DFT results

- Mg$_{3}$SrBaO$_{5}$ (No. 44): DFT-LDA (remark: doubtful: it includes the strain energy of another functional's geometry) enthalpy of formation -2.9 eV per atom
- NiHfSi (No. 62): PET-OMAD-S (machine-learned potential) bulk modulus 170 GPa
- PdNb$_{2}$Zr$_{2}$ (No. 139): r2SCAN meta-GGA unit-cell parameter a 3.364 angstrom, cell length c 16.84 angstrom, mass density 8.271 g cm⁻³, ⟨d$_{NN}$⟩ 2.873 angstrom
- Mn$_{2}$P (No. 129): TASK (remark: not the ground state) magnetization M 1.9 Bohr magnetons per atom
- CoGe$_{2}$ (No. 64): GGA-PBEsol (remark: without LO-TO splitting) highest-frequency Γ mode without LO–TO splitting 299 cm⁻¹
- LaRu2Si2N (I4/mmm), +3% uniaxial strain along [110]: HSE06 hybrid DFT calculated E$_{g}$ 0.0 eV
- α-ZrBaP$_{2}$O$_{8}$ (No. 12): HSE06 hybrid DFT calculated E$_{g}$ 6.2 eV
- PdZrGe (No. 186): r2SCAN meta-GGA density of states within about 0.2 eV of the Fermi energy 0.268 states/eV per atom, intraband plasma frequency ω$_{p}$ (isotropic average) 2.072 eV, intraband plasma energy for polarisation parallel to the basal plane 2.242 eV, ħω_p,c 1.679 eV, direction-averaged ρλ 45.01 10⁻¹⁶ Ω m², ρλ figure of merit for basal-plane transport 46.07 10⁻¹⁶ Ω m²
- Cs$_{2}$Te (No. 225): MS0 calculated E$_{g}$ 2.3 eV [measured: Cs2Te (Pnma): band gap 3.3 eV]
- TiSiC$_{2}$ (No. 160), uniaxial strain ε = -0.5% along [0001]: GGA-PBEsol cell volume per atom 12 Å³/atom
- GaY$_{2}$Lu$_{3}$N$_{6}$ (No. 187): GAM orientationally averaged effective hole mass (harmonic average) 0.318 m0
- Zr2SSe2Te (P3m1): HSE06+D3(BJ) calculated E$_{g}$ 0.0 eV